## Al2 In2 N1 P3 in Pmm2, no. 25
rev-vdW-DF2 results
theoretical energy band gap: 0.53 eV

## Hf1 S4 Sn1 in P3m1, no. 156, (0001) plane strained biaxially by +0.75%
PBE0-1/3 results
theoretical energy band gap: 3.23 eV

## Al1 Bi1 Br1 S4 Sb1 in Cm, no. 8
HSE06+D3(BJ) results
theoretical energy band gap: 2.17 eV

## C1 Ca1 La2 Sn1 in P4/mmm, no. 123
HSE06 results
theoretical energy band gap: 0.00 eV

## Al4 As4 In1 Sb1 in R3m, no. 160
HSE06 results
theoretical energy band gap: 1.31 eV

## Ga1 N4 Sc3 in Cmmm, no. 65
HSE06 results
theoretical energy band gap: 1.57 eV

## HfZrSe2Te2 in C2/m, -0.8% biaxial strain in the (100) plane
HSE06+D3(BJ) results
theoretical energy band gap: 0.00 eV

## C5 Si4 Sn1 in Imm2, no. 44
AK13 results
theoretical energy band gap: 1.61 eV

## FeNiSb in P-62m
HSE06 results
remark: not the ground state
theoretical energy band gap: 0.00 eV

## In5AlP4As2 in P3m1
HSE12s results
theoretical energy band gap: 1.11 eV

## F8 Sn1 Sr2 in C2/m, no. 12
RS-DDH results
theoretical energy band gap: 9.95 eV

## C2 Nb1 V1 in R3̄m, no. 166
r2SCAN-L results
theoretical energy band gap: 0.00 eV